Computed values

1. In3Ga3Sb5As (Cm): PBE0 (remark: doubtful: it includes the strain energy of another functional's geometry) energy of mixing from InGaSb2 and InGaAs2 in the R3m structure -7.930 meV/atom